Computed values

[MACE-MPA-0 (machine-learned potential)] orthorhombic Y2TiO5 [Cmcm]: heat of formation = -3.50 eV/atom
[DFT-r2SCAN] Nb3WO8 [P2/m] (remark: doubtful: it includes the strain energy of another functional's geometry): heat of formation = -2.59 eV/atom
[WC] tetragonal NbAs [I4_1md] (remark: doubtful: it includes the strain energy of another functional's geometry): heat of formation = -0.73 eV/atom
[SevenNet-0 (machine-learned potential)] rhombohedral LiHF2 [R-3m]: heat of formation = -2.30 eV/atom; vs experiment: formation enthalpy -945.3 kJ/mol (298 K)